r2SCAN meta-GGA predicts that Sc₂SiGeO₇ in Cm (-1.5% biaxial strain parallel to (001)) has a longest Ge bond length in the first coordination shell of 1.746 Å and a lattice strain Δd/d_0 of the (001) planes of 1.507 %.